According to Stillinger-Weber (force field), HgCdSe₂ in P4̄m2, No. 115 (fixed CdHgS₂ cell) has a shear modulus (Hill average) of 26.36 GPa, a Young's modulus (Hill average) of 70.48 GPa, an elastic constant C11 of 109.9 GPa, an elastic constant C12 of 47.67 GPa, an elastic constant C13 of 58.29 GPa and an elastic constant C33 of 99.95 GPa. At the rigid-ion Morse (force field) level, SnZrCa₂O₆ in P4/mmm, No. 123 shows a shear modulus (Hill average) of 95.23 GPa, a Young's modulus (Hill average) of 241.1 GPa, an elastic constant C11 of 290.9 GPa, an elastic constant C12 of 148.4 GPa, an elastic constant C13 of 71.70 GPa and an elastic constant C33 of 378.2 GPa. According to DFT-PBEsol, SrBaHf2O6 in P4/mmm has a shear modulus (Hill average) of 106.3 GPa, a Young's modulus (Hill average) of 265.0 GPa, an elastic constant C11 of 360.1 GPa, an elastic constant C12 of 82.93 GPa and an elastic constant C13 of 80.69 GPa. According to PET-MAD-S 1.6 (machine-learned potential), RuAs₂ (ruthenium diarsenide) in Pnnm, No. 58 (fixed FeAs₂ cell) has a shear modulus (Hill average) of 138.9 GPa and a Young's modulus (Hill average) of 352.4 GPa. At the MACE-MPA-0 (machine-learned potential) level, Sn₄Ni₄CuAg₇ in Pm, No. 6 shows a shear modulus (Hill average) of 20.15 GPa, a Young's modulus (Hill average) of 55.92 GPa, a Poisson's ratio (Hill average) of 0.388, a longitudinal speed of sound in a polycrystal of 3.422 km/s, a transverse speed of sound in a polycrystal of 1.465 km/s and an elastic Debye temperature of 192.1 K. According to PBE+D3(BJ), HfZrSi2O8 in C2/m has a shear modulus (Hill average) of 41.33 GPa, a Young's modulus (Hill average) of 102.7 GPa and a Poisson's ratio (Hill average) of 0.242. At the MACE-MPA-0 (machine-learned potential) level, CoNiGeSi in Pm shows a shear modulus (Hill average) of 71.86 GPa and a Young's modulus (Hill average) of 187.8 GPa. At the SevenNet-l3i5 (machine-learned potential) level, GaInCu₂O₄ in P3̄m1, No. 164 shows a shear modulus (Hill average) of 43.36 GPa, a Young's modulus (Hill average) of 117.9 GPa, an elastic constant C11 of 176.1 GPa, an elastic constant C12 of 89.28 GPa, an elastic constant C13 of 106.0 GPa and an elastic constant C33 of 396.4 GPa. According to MACE-MPA-0 (machine-learned potential), SnHfZr₂Te₈ in P2/m, No. 10 has a shear modulus (Hill average) of 7.75 GPa and a Young's modulus (Hill average) of 18.54 GPa. Experiment gives Si (Fd-3m) a shear modulus of 64 GPa (300 K), a Young's modulus of 169 GPa (single crystal, bulk crystal), a microindentation hardness of 1150 kgf/mm² and a longitudinal speed of sound of 8430 m/s. Experiment gives Si (cubic, Fd-3m) a transverse speed of sound of 5.3 km/s. Experiment gives Si (diamond, Fd-3m) a Poisson's ratio of 0.27 (single crystal, 300 K). According to DFT-PBE, R8 Si in R-3 (remark: doubtful) has a shear modulus (Hill average) of 61.04 GPa, a Young's modulus (Hill average) of 146.2 GPa, a Poisson's ratio (Hill average) of 0.197, a Vickers hardness (empirical estimate) of 9.216 GPa, a longitudinal speed of sound in a polycrystal of 7.949 km/s and a transverse speed of sound in a polycrystal of 4.881 km/s. According to PET-MAD-S 1.6+D3(BJ) (machine-learned potential), ZnSiN₂ (zinc silicon nitride) in R3m, No. 160 has a shear modulus (Hill average) of 100.0 GPa, a Young's modulus (Hill average) of 255.8 GPa, an elastic constant C11 of 355.1 GPa, an elastic constant C12 of 116.0 GPa, an elastic constant C13 of 99.86 GPa and an elastic constant C33 of 387.1 GPa. According to MEAM (force field), NiCoFe₂ in P4/mmm, No. 123 has a shear modulus (Hill average) of 57.42 GPa, a Young's modulus (Hill average) of 156.9 GPa, an elastic constant C11 of 211.6 GPa, an elastic constant C12 of 191.9 GPa, an elastic constant C13 of 183.6 GPa and an elastic constant C33 of 226.5 GPa.